Crystal, Symmetry, Theory, Volume [Å³/atom]
Sr3Ga3Si, C2/m, r²SCAN, 27
Sr2ZnCoO2S2, P3m1, r²SCAN, 19
olivine Yb2ZnS4, -, r²SCAN, 23
VCrRhPt, I-4m2, r²SCAN, 14